Computed values

Ti$_3$B$_3$N (Cmcm, #63) | r²SCAN | cell volume per atom: 9.4 Å³ per atom
HfNb4N (P4/nmm) | r²SCAN | cell volume per atom: 16.1 Å³ per atom
Be$_3$TiO$_5$ (P2$_1$, #4) | r²SCAN | cell volume per atom: 8.1 Å³ per atom
Li$_2$CuSi$_2$ (I4$_1$/amd, #141) | r²SCAN | cell volume per atom: 14.1 Å³ per atom